DFT results

LaYMg<sub>4</sub> (111) (F-43m) by DFT-r2SCAN (remark: on the La side of (111), nearest to Mg) => r²SCAN co-adsorption energy of adjacent H<sub>2</sub> fragments -1.33 eV
ScMgGa<sub>2</sub> (001) (Amm2) by DFT-r2SCAN (remark: on the Sc side of (001), next to Ga and Sc) => r²SCAN co-adsorption energy of adjacent H<sub>2</sub> fragments -0.08 eV
FeCo<sub>2</sub>Al<sub>4</sub> (101) (I4/mmm) by DFT-r2SCAN (remark: on the FeCoAl2 side of (101), next to Co and Fe) => r²SCAN co-adsorption energy of adjacent H<sub>2</sub> fragments -1.25 eV
ordered Sc<sub>1.5</sub>Al<sub>0.5</sub>N (10-10) (P6<sub>3</sub>/mmc) by DFT-r2SCAN (remark: on (10−10), next to Al and Sc) => r²SCAN co-adsorption energy of adjacent H<sub>2</sub> fragments -0.96 eV
GaTi<sub>4</sub>N<sub>3</sub> (10-10) (P6<sub>3</sub>/mmc) by DFT-r2SCAN (remark: on (10−10), next to Ga and Ti) => r²SCAN co-adsorption energy of adjacent H<sub>2</sub> fragments -1.16 eV
Sc<sub>4</sub>ZrO (110) (C2/c) by DFT-r2SCAN (remark: on (110), next to Sc) => r²SCAN co-adsorption energy of adjacent H<sub>2</sub> fragments -1.98 eV
YSc<sub>2</sub>O<sub>4</sub> (001) (Pm) by DFT-r2SCAN (remark: on the first side of (001), next to Sc and Y) => r²SCAN co-adsorption energy of adjacent H<sub>2</sub> fragments -2.09 eV
Eu<sub>3</sub>H (11-21) (P6<sub>3</sub>/mcm) by DFT-r2SCAN (remark: on (11−21), next to Eu) => r²SCAN co-adsorption energy of adjacent H<sub>2</sub> fragments -1.76 eV
Zr<sub>4</sub>Zn<sub>2</sub>O (111) (Fd-3m) by DFT-r2SCAN (remark: on the Zr side of (111), next to Zr) => r²SCAN co-adsorption energy of adjacent H<sub>2</sub> fragments -2.49 eV
L21 Co<sub>2</sub>MnAl (110) by DFT-r2SCAN (remark: on (110), next to Co) => r²SCAN co-adsorption energy of adjacent H<sub>2</sub> fragments -2.16 eV
SrCd<sub>4</sub>Ge<sub>2</sub> (041) (Cmmm) by DFT-r2SCAN (remark: on (041), next to Ge) => r²SCAN co-adsorption energy of adjacent H<sub>2</sub> fragments 0.44 eV
Tb<sub>2</sub>MgNi<sub>2</sub>Cd<sub>2</sub> (010) (Cmmm) by DFT-r2SCAN (remark: on the Cd side of (010), next to Cd and Tb) => r²SCAN co-adsorption energy of adjacent H<sub>2</sub> fragments -0.64 eV, r2SCAN transition-state energy for H<sub>2</sub> dissociation 0.42 eV
FeB-type HfSi (210) by DFT-r2SCAN (remark: on (210), next to Hf and Si) => r²SCAN co-adsorption energy of adjacent H<sub>2</sub> fragments 0.02 eV
Y4InN3 (P63/mmc), (0001) surface by DFT-r2SCAN (remark: on the Y side of (0001), next to Y) => r²SCAN co-adsorption energy of adjacent H<sub>2</sub> fragments -2.48 eV
YCu2O4 (C2/c), (111) surface by DFT-r2SCAN (remark: on (111), next to O and Y) => r²SCAN co-adsorption energy of adjacent H<sub>2</sub> fragments 0.77 eV
Pt<sub>3</sub>SnBi<sub>5</sub> (013) (P2/m) by DFT-r2SCAN (remark: on (013), next to Pt and Sn) => r²SCAN co-adsorption energy of adjacent H<sub>2</sub> fragments 0.06 eV
Sr3Mg16 (P63/mmc), (10-11) surface by DFT-r2SCAN (remark: on the first side of (10−11), next to Mg and Sr) => r²SCAN co-adsorption energy of adjacent H<sub>2</sub> fragments -1.05 eV
Hf<sub>2</sub>Ta<sub>2</sub>C<sub>3</sub> (31-1) (C2/m) by DFT-r2SCAN (remark: on (31−1), next to Hf and Ta) => r²SCAN co-adsorption energy of adjacent H<sub>2</sub> fragments -0.95 eV
perovskite YCrO<sub>3</sub> (121) by DFT-r2SCAN (remark: on (121), next to Cr, O and Y) => r²SCAN co-adsorption energy of adjacent H<sub>2</sub> fragments -1.18 eV
chalcopyrite BeSiAs2 (I-42d), (102) surface by DFT-r2SCAN (remark: on (102), next to As and Si) => r²SCAN co-adsorption energy of adjacent H<sub>2</sub> fragments -1.41 eV
Sm<sub>3</sub>Hg<sub>5</sub>Cd (10-10) (P6<sub>3</sub>/mcm) by DFT-r2SCAN (remark: on the SmHgCd side of (10−10), next to Hg and Sm) => r²SCAN co-adsorption energy of adjacent H<sub>2</sub> fragments -0.55 eV
CsAsSe<sub>3</sub> (001) (P2<sub>1</sub>) by DFT-r2SCAN (remark: on (001), next to Se) => r²SCAN co-adsorption energy of adjacent H<sub>2</sub> fragments 0.35 eV
Zr<sub>5</sub>Sn<sub>3</sub>N (11-22) (P6<sub>3</sub>/mcm) by DFT-r2SCAN (remark: on (11−22), next to Zr) => r²SCAN co-adsorption energy of adjacent H<sub>2</sub> fragments -1.64 eV
Zr<sub>4</sub>BN (101) (Imma) by DFT-r2SCAN (remark: on (101), next to Zr) => r²SCAN co-adsorption energy of adjacent H<sub>2</sub> fragments -2.75 eV